DFT results

With LDA, we obtain for a Pb substitutional on Ge (site 9 of 13) in ordered Ge$_{0.8125}$Si$_{0.1875}$ (R3m) (1 in 39) a theoretical ε(lowest unoccupied) − ε(highest occupied) of 0.105 eV. With HISS, we obtain for an Ag substitutional on Zn in Sr$_2$ZnTeO$_6$ (C2/m) (1 in 4) a theoretical ε(lowest unoccupied) − ε(highest occupied) of 2.801 eV, a total spin moment per cell of 1 Bohr magnetons and a maximum spin magnetic moment on a single atom of 0.633 Bohr magnetons.